First-principles data

MoAg₂Br₆ in R3̄, +1% strain along [112̄0], no Poisson relaxation
functional: LDA
near-Fermi-level density of states (DOS, window half-width ≈ 0.2 eV): 0.527 states/eV per atom
spin polarisation near the Fermi level: 99.82 %
max. atomic spin moment ms: 1.728 Bohr magnetons